Computed values

* VWCr4 (space group Pmma, orthorhombic): r2SCAN meta-GGA density of states within about 0.4 eV of the Fermi level 1.201 states/eV per atom
* Pb6SiO8 (space group F-43m): HSE12 calculated band gap 3.5 eV